Calculated properties

With PBEsol, we obtain for GaAl5N5P (P3m1) a computed VBM–CBM gap of 0.00 eV.